With r2SCAN+rVV10, we obtain for a zero-bias MIM junction of FE HfO2(111) (Pca2_1) with Ru(0001) on both sides (6 cation planes thick, hcp Ru strained to fit the film, abrupt single-domain model, polarization counted from cubic fluorite, with 1/2 O added for each outermost cation at its top interface, at the bottom electrode) (remark: this method missed its lab check; includes any change in the interface's bonding) a ferroelectric modulation of the electron barrier height (polarisation away from minus towards the electrode) of -0.12 eV and a λ_eff of -0.016 Å. With PBEsol on r2SCAN+rVV10 geometries, we obtain for a shorted capacitor of wurtzite ZnO (0001) between Ti-ended TiC(111) electrodes (8 cation planes thick, rock-salt TiC strained to fit the film, single domain) (remark: the same calculation in r2SCAN+rVV10 missed its lab check; the electrode is strained by up to 5.7%; an interface reacted; sensitive to the k-mesh; a band edge is near the Fermi level in r2SCAN+rVV10, so carriers may spill into the film; includes any change in the interface's bonding) a ferroelectric modulation of the electron barrier height (polarisation away from minus towards the electrode) of -1.37 eV. Calculations on a polar Pca2_1 HfO2(001) slab between two CoAl(110) electrodes held at the same potential (tFE = 8 cation layers, CoAl (CsCl type) strained to the FE, abrupt interfaces, single domain, P referenced to Fm-3m fluorite) with PBEsol on r2SCAN+rVV10 geometries (remark: the same calculation in r2SCAN+rVV10 missed its lab check; the electrode is strained by up to 7.3%; includes any change in the interface's bonding) yield a ferroelectric modulation of the electron barrier height (polarisation away from minus towards the electrode) of -1.15 eV. With PBEsol with a finer k-mesh on r2SCAN+rVV10 geometries, we obtain for a zero-bias MIM junction of FE ZrO2(111) (Pca2_1) with Ru(0001) on both sides (6 cation planes thick, hcp Ru strained to fit the film, abrupt single-domain model, polarization counted from cubic fluorite, with 1/2 O removed and 1/2 F added for each outermost cation at its top interface, at the bottom electrode) (remark: the same calculation in r2SCAN+rVV10 missed its lab check; includes any change in the interface's bonding) a ferroelectric modulation of the electron barrier height (polarisation away from minus towards the electrode) of -0.24 eV. With PBEsol on r2SCAN+rVV10 geometries, we obtain for the short-circuited ZrN(111)/Pca2_1-HfO2(001)/ZrN(111) heterostructure with each electrode terminated by its N plane (8 cation layers, rock-salt ZrN strained to match the film, abrupt interfaces, single domain, polarization referenced to cubic fluorite) (remark: the same calculation in r2SCAN+rVV10 missed its lab check; the electrode is strained by up to 6.9%; an electrode reconstructed; includes any change in the interface's bonding) a ferroelectric modulation of the electron barrier height (polarisation away from minus towards the electrode) of -1.43 eV. With LDA on r2SCAN+rVV10 geometries, we obtain for (0001)-oriented wurtzite Al0.67Sc0.33N between shorted (110)-oriented palladium electrodes (film: 8 cation layers, single domain, alloy ordering: zigzag minority-cation chains, electrodes: FCC Pd strained to film, interfaces: abrupt) (remark: the same calculation in r2SCAN+rVV10 missed its lab check; the electrode is strained by up to 5.6%; an electrode reconstructed; includes any change in the interface's bonding) a ferroelectric modulation of the electron barrier height (polarisation away from minus towards the electrode) of 0.71 eV. With RPBE on r2SCAN+rVV10 geometries, we obtain for a shorted capacitor of polar (Pca21) Hf0.5Zr0.5O2 (001) between Ti-ended TiN(111) electrodes (8 cation planes thick, ordered alloy, rock-salt TiN strained to fit the film, abrupt single-domain model, polarization counted from cubic fluorite, with 1/2 O removed and 1/2 F added for each outermost cation at its top interface, at the top electrode) (remark: the same calculation in r2SCAN+rVV10 missed its lab check; includes any change in the interface's bonding) a ferroelectric modulation of the electron barrier height (polarisation away from minus towards the electrode) of 0.12 eV. With PBEsol on r2SCAN+rVV10 geometries, we obtain for a shorted capacitor of polar (Pca21) Hf0.5Zr0.5O2 (111) between Pt(111) electrodes (6 cation planes thick, ordered alloy, fcc Pt strained to fit the film, abrupt single-domain model, polarization counted from cubic fluorite, with 1/2 H added for each outermost cation at its top interface, at the top electrode) (remark: the same calculation in r2SCAN+rVV10 missed its lab check; an electrode reconstructed; includes any change in the interface's bonding) a ferroelectric modulation of the electron barrier height (polarisation away from minus towards the electrode) of -0.08 eV. Calculations on a shorted capacitor of wurtzite Al0.67Sc0.33N (0001) between Mo(110) electrodes (8 cation planes thick, ordered alloy with zigzag chains of the rarer cation, bcc Mo strained to fit the film, abrupt single-domain model, with Hf in place of all the outermost cations at its top interface, at the top electrode) with PBEsol on r2SCAN+rVV10 geometries (remark: the same calculation in r2SCAN+rVV10 missed its lab check; includes any change in the interface's bonding) yield a ferroelectric modulation of the electron barrier height (polarisation away from minus towards the electrode) of -0.02 eV. With PBEsol with a finer k-mesh on r2SCAN+rVV10 geometries, we obtain for ferroelectric orthorhombic (Pca2_1) Hf0.5Zr0.5O2(001) sandwiched between short-circuited Ni(001) electrodes (thickness = 8 cation planes, ordered alloy configuration, misfit strain applied to the fcc Ni electrodes, abrupt interfaces and a single domain assumed, polarization w.r.t. nonpolar cubic fluorite) (remark: the same calculation in r2SCAN+rVV10 missed its lab check; includes any change in the interface's bonding) a ferroelectric modulation of the electron barrier height (polarisation away from minus towards the electrode) of -0.44 eV. With PBEsol with a finer k-mesh on r2SCAN+rVV10 geometries, we obtain for ferroelectric orthorhombic (Pca2_1) HfO2(111) sandwiched between short-circuited Ag(111) electrodes (6-cation-layer monodomain film, abrupt interfaces, face-centered cubic silver strained to match, cubic fluorite as the polarization reference) (remark: the same calculation in r2SCAN+rVV10 missed its lab check; the electrode is strained by up to 7.0%; an electrode reconstructed; includes any change in the interface's bonding) a ferroelectric modulation of the electron barrier height (polarisation away from minus towards the electrode) of 0.58 eV. With TASK on r2SCAN+rVV10 geometries, we obtain for a wurtzite-type Al0.67Sc0.33N(0001) capacitor with Ti-terminated TiN(111) electrodes at zero bias (8 cation planes thick, ordered alloy with zigzag chains of the rarer cation, rock-salt TiN strained to fit the film, single domain, with 1/3 O added for each outermost cation at its top interface, at the bottom electrode) (remark: the same calculation in r2SCAN+rVV10 missed its lab check; the electrode is strained by up to 5.6%; an interface reacted; sensitive to spin; carriers spilled into the film in r2SCAN+rVV10, so barriers and fields reflect a pinned band edge, not the interface; includes any change in the interface's bonding) a ferroelectric modulation of the electron barrier height (polarisation away from minus towards the electrode) of -1.22 eV.